Calculated properties

At the r²SCAN level, Ba2Ca12Ga7 in #174 shows a net spin moment of 0.0 Bohr magnetons per atom.

At the r²SCAN level, B2CoFe in #31 shows a net spin moment of 0.3 Bohr magnetons per atom.

At the r2SCAN+U level, Cu2I8NaU in #2 shows a net spin moment of 0.0 Bohr magnetons per atom.

According to r2SCAN+U, BaNiF4 in Cmc21 has a net spin moment of 0.0 Bohr magnetons per atom.

According to r²SCAN, AsGe2Sc5 in #140 has a net spin moment of 0.3 Bohr magnetons per atom.

According to r2SCAN+U, Na5Ni2(CO3)2(PO4)2 in Pm has a net spin moment of 0.0 Bohr magnetons per atom.

At the r²SCAN level, Ta2Ni9Ge in P4/mmm shows a net spin moment of 0.1 Bohr magnetons per atom.

According to r2SCAN+U, Na3CrCl6 in P-31c has a net spin moment of 0.3 Bohr magnetons per atom.

According to r²SCAN, Si3Ti2Zr3 in #193 has a net spin moment of 0.0 Bohr magnetons per atom.

According to r²SCAN, Yb2ZnOsO6 in C2/m has a net spin moment of 0.0 Bohr magnetons per atom.

According to r²SCAN, Fe6Pd12Rh in #148 has a net spin moment of 1.3 Bohr magnetons per atom.

At the r²SCAN level, F8Li2Np in #139 shows a net spin moment of 0.1 Bohr magnetons per atom.